Calculated properties

tetragonal manganese nitride (MnN) (#87), (110) face, 15.8 Å thick layer by MACE-MPA-0 (machine-learned potential) → surface formation energy 0.4 J m⁻²
Sc2In2GaN5 (C2/m), (100) surface, 18.4 Å film by HSE12+SOC (remark: doubtful: it includes the strain energy of another functional's geometry) → surface formation energy 3.1 J m⁻²
tetragonal scandium indium nitride (Sc3InN4) (#139), (100) face, 4.5 Å thick layer by r2SCAN → surface formation energy 1.2 J m⁻²
In4SnTe5 (I4/mmm), (001) surface, 15.5 Å film by MACE-MPA-0 (machine-learned potential) → surface formation energy 0.1 J m⁻²
(010) triclinic Mg-In-Bi compound Mg6InBi5 surface (#2), 6.5 Å thick layer by vdW-DF-cx (remark: doubtful: it includes the strain energy of another functional's geometry) → surface formation energy 0.7 J m⁻²
(100) tetragonal LaYO2Te surface (#107), 6.0 Å thick layer by r2SCAN → surface formation energy 1.3 J m⁻²
trigonal barium cobalt fluoride (BaCo2F6) (#162), (11-20) face, 5.3 Å thick layer by r2SCAN+rVV10 (remark: doubtful: it includes the strain energy of another functional's geometry) → surface formation energy 0.6 J m⁻²
Tb2Ni2Sn (P4/mbm), (100) surface, 3.6 Å film by r2SCAN → surface formation energy 1.2 J m⁻²
(110) tetragonal Ni-Ag-Al compound NiAgAl2 surface (#123), 10.2 Å thick layer by PBEsol → surface formation energy 1.4 J m⁻²
(110) rocksalt PuBi surface, 13.4 Å thick layer by PBEsol+SOC (remark: not the ground state) → surface formation energy 1.0 J m⁻²
(11-20) trigonal CsSrSbBr6 surface (#149), 11.4 Å thick layer by HSE06 → surface formation energy 0.1 J m⁻²
(110) monoclinic Sr-Cu-Al compound Sr4Cu2Al3 surface (#12), 11.7 Å thick layer by HSE06 (remark: doubtful: it includes the strain energy of another functional's geometry) → surface formation energy 0.7 J m⁻²
tetragonal barium nickel gold phosphide (BaNiAuP) (#129), (101) face, 3.7 Å thick layer by PBEsol → surface formation energy 0.8 J m⁻²
(001) orthorhombic Rh-Pd compound Rh4Pd surface (#71), 13.5 Å thick layer by r2SCAN+D3(BJ) → surface formation energy 3.1 J m⁻²
Al6P5Sb (C2), (100) surface, 5.9 Å film by PBEsol → surface formation energy 1.0 J m⁻²
monoclinic manganese aluminum boride (MnAlB) (#12), (010) face, 4.4 Å thick layer by LDA (remark: doubtful: it includes the strain energy of another functional's geometry) → surface formation energy 2.9 J m⁻²
MnRh2Al (Fm-3m), (110) surface, 8.4 Å film by HISS (remark: doubtful: it includes the strain energy of another functional's geometry) → surface formation energy 2.1 J m⁻²
MgSc4Al5 (P4/mmm), (101) surface, 12.5 Å film by HSEsol (remark: doubtful: it includes the strain energy of another functional's geometry) → surface formation energy 1.5 J m⁻²
Ti2AlC (R3m), (11-20) surface, 7.6 Å film by r2SCAN+D3(BJ)-ATM → surface formation energy 2.8 J m⁻²
(100) monoclinic Hf-Pt-Ga compound Hf2PtGa2 surface (#12), 9.0 Å thick layer by optB88-vdW (remark: doubtful: it includes the strain energy of another functional's geometry) → surface formation energy 1.9 J m⁻²
(110) tetragonal W-Pt-Cu compound WPt3Cu2 surface (#123), 5.9 Å thick layer by LDA → surface formation energy 3.0 J m⁻²
(010) orthorhombic La-Y-Ir-Ga compound LaYIrGa surface (#38), 6.2 Å thick layer by HSE06 (remark: doubtful: it includes the strain energy of another functional's geometry) → surface formation energy 1.0 J m⁻²
Nb5Ru (P4/mmm), (110) surface, 4.5 Å film by HSE06 (remark: doubtful: it includes the strain energy of another functional's geometry) → surface formation energy 2.5 J m⁻²
trigonal indium aluminum arsenide (In2AlAs3) (#164), (10-10) face, 6.8 Å thick layer by PBEsol → surface formation energy 0.5 J m⁻²